Computed values

Crystal & Space group & Case & Functional & ΔE$_f$ [eV per atom] & experiment \\
\hline
Na2MnCl6 & P42/mnm & - & DFT (PBE) & -1.29 & - \\
rhombohedral Li$_4$BiSe$_2$I$_3$ & No. 160 & - & r²SCAN+D4 & -1.14 & - \\
triclinic Be$_3$H$_4$ClF & No. 1 & - & HSE06 hybrid DFT & -0.85 & - \\
monoclinic Ag1 F8 W1 & P2₁ & - & r²SCAN+U & -2.33 & - \\
MgSc2SiO6 & R3 & - & r2SCAN meta-GGA & -3.34 & - \\
tetragonal BaAl$_2$O$_4$ & No. 82 & - & r2SCAN meta-GGA & -3.27 & BaAl2O4 (P63): formation enthalpy -557.88 kcal/mol (298 K) \\
hexagonal TlNiBr$_3$ & No. 194 & - & r²SCAN+rVV10 & -0.77 & - \\
KCu3S3 & C2/m & - & r²SCAN+rVV10 & -0.54 & - \\
KAu & F-43m & - & DFT (PBE) & -0.14 & - \\
Li2MgSiSe4 & I-42m & - & r²SCAN+rVV10 & -1.11 & - \\
orthorhombic SrNi$_2$P$_4$ & No. 70 & - & DFT (PBE) & -0.67 & - \\
orthorhombic TlCr$_2$F$_5$ & No. 71 & - & r²SCAN+U & -2.45 & - \\
orthorhombic K$_2$CoH$_7$ & No. 59 & spin-restricted & r2SCAN meta-GGA & -0.23 & - \\
tetragonal Ca$_2$MnCuSi$_2$ & No. 115 & - & r2SCAN meta-GGA & -0.46 & - \\
orthorhombic ZnMnO$_3$ & No. 62 & - & DFT (PBE) & -1.50 & - \\
tetragonal CeMg & No. 123 & - & r2SCAN meta-GGA & -0.02 & CeMg (CsCl type, Pm-3m): formation enthalpy -3.85 kcal/mol, or -0.0835 eV/atom (298 K) \\
monoclinic Ti$_5$Sn$_2$S$_{12}$ & No. 12 & - & r²SCAN+rVV10 & -1.27 & - \\
Rb2RuSF4 & P4/mmm & - & HSE06+D3 & -1.97 & - \\
orthorhombic Ta$_3$Nb$_4$B$_5$C$_3$ & No. 44 & - & DFT (PBE) & -0.71 & - \\
Er3Pd2ZnAl3 & P-62m & - & DFT (PBE) & -0.73 & - \\
hexagonal YAlCO & No. 186 & - & r2SCAN meta-GGA & -1.84 & - \\
ScV2H7 & Cmcm & - & r2SCAN meta-GGA & -0.36 & - \\
Li2IrSn & F-43m & - & r2SCAN meta-GGA & -0.43 & - \\
α-WB & - & - & r2SCAN meta-GGA & -0.37 & formation enthalpy -71.1 kJ/mol (tetragonal, 298 K) \\